First-principles data

Formula, Space group, System, Functional, "Distance between B and its closest neighboring atom at the core, charge 0 [Å]", Löwdin atomic charge of B at the dislocation core (defect charge state 0) [e], "Distance r from the core center, most stable site, charge state 0 [Å]", Excess Voronoi cell volume in the defect-free core at its preferred segregation site (charge state 0) [%]
gallium arsenide, #216, "B on Ga's site at the As core of the perfect 60° dislocation, Burgers vector 1/2⟨110⟩, line along ⟨110⟩, glide plane (111), core structure: glide set, with a 5/7 ring and a single period, one defect per 16.0 Å of line", r²SCAN, 2.09, -0.42, 3.0, -6.3